Simulation summary

Task: estimate the r2SCAN meta-GGA result for VCoAl2 (space group P4/mmm).
Answer: energy above the convex hull 53 meV/atom

Task: estimate the r2SCAN meta-GGA result for Y2NiP (space group P21/m).
Answer: energy above the convex hull 95 meV/atom, cohesive energy of the solid 5.10 eV atom⁻¹, total density of states (TDOS) at EF 0.23 per eV per atom, bare Sommerfeld coefficient 2.20 mJ/(mol K²) and volumetric mass density 5.45 g/cm³

Q: What does r2SCAN meta-GGA give for PrCo4B4 (space group P42/n)?
A: The energy above the convex hull is 0.0 meV/atom, the total density of states (TDOS) at EF is 0.23 per eV per atom, the bare Sommerfeld coefficient is 4.95 mJ/(mol K²) and the non-4f contribution to the total magnetic moment is 3 μB per formula unit.

Q: What does r2SCAN meta-GGA give for Mg3In12Bi (space group P4/mmm)?
A: The energy above the convex hull is 59 meV/atom.

Task: estimate the r²SCAN+rVV10 result for Cs8Au3I4 (space group C2/m).
Answer: energy above the convex hull 91 meV/atom, cohesive energy of the solid 2.57 eV atom⁻¹, volumetric mass density 4.31 g/cm³ and formation energy with SOC -0.971 eV atom⁻¹

Task: estimate the r²SCAN+U result for MgCo3FeO8 (space group C2/m).
Answer: energy above the convex hull 99 meV/atom

Q: What does r2SCAN meta-GGA give for In8Ga2Bi (space group C2/m)?
A: The energy above the convex hull is 91 meV/atom.

Q: What does r2SCAN meta-GGA give for LiRhP4O12 (space group C2/c)?
A: The energy above the convex hull is 6 meV/atom.